H-transfer step from adsorbed CH₂NC to the Ru(0001) surface, CH₂NC* → CHNC* + H*; rev-vdW-DF2; d_TS(C-H), breaking bond 1.57 Å; ν_imag of the transition state (magnitude, slab frozen) 800 cm⁻¹; q_Bader(ads) at the TS -0.82 e; ΔZPE‡ (forward) -0.17 eV